Simulation summary

Q: What does r2SCAN meta-GGA give for FeNi₁₂Ga₂Sb (I4/mmm)?
A: The maximum local moment m_max is 3.27 μ_B, the spontaneous magnetization is 0.50 T, the magnitude of the spin polarization at the Fermi level is 50 % and the magnetic energy difference ΔE = E_other − EFM (lowest-energy other order) is 210 meV per magnetic atom.

Task: estimate the r²SCAN+rVV10 result for AgScHf₂S₆ (P3̄1m).
Answer: B0 46 GPa

Task: estimate the r2SCAN meta-GGA result for ZnAl (R3̄m).
Answer: theoretical density 5.05 g cm⁻³, signed distance to the hull of all other phases (positive above) 32 meV per atom, E_coh 2.50 eV/atom and D(EF) 0.32 per eV per atom

Task: estimate the r²SCANh result for tristrontium tungstate (P2₁/c).
Answer: formation enthalpy -2.97 eV/atom

Task: estimate the r2SCAN meta-GGA result for VMnSi₄ (P6₄22).
Answer: calculated bandgap 0.65 eV

Q: What does r2SCAN meta-GGA give for the (0001) surface of Lu₂Zr₃C₂O₄ (P3̄m1)?
A: The γ_surf is 0.54 J/m^2.

Q: What does r²SCAN+rVV10 give for KPtBi (Cmcm)?
A: The B0 is 28 GPa.

Q: What does r2SCAN meta-GGA give for AgAu₃Sc₂In₂O₈ (C2/m)?
A: The theoretical density is 8.33 g cm⁻³ and the E_coh is 4.86 eV/atom.

Q: What does r2SCAN meta-GGA give for the (0001) surface of Mo₂AuN (P3̄m1)?
A: The γ_surf is 0.92 J/m^2.

Task: estimate the r2SCAN meta-GGA result for TiPt5Si (I4/mmm).
Answer: cell volume per atom 15.2 A^3/atom

Task: estimate the r²SCAN+U result for the (011) surface of NiMnAl₂O₆ (P1̄).
Answer: γ_surf 1.65 J/m^2

Q: What does r2SCAN meta-GGA give for ZrNi5 (P63mc)?
A: The theoretical density is 8.68 g cm⁻³, the signed distance to the hull of all other phases (positive above) is 10 meV per atom, the E_coh is 5.12 eV/atom and the D(EF) is 0.48 per eV per atom.